First-principles data

With DD-r2SCANH, we obtain for BaMgPt2O6 [Amm2] a calculated lowest direct band-gap energy E_dir of 2.570 eV.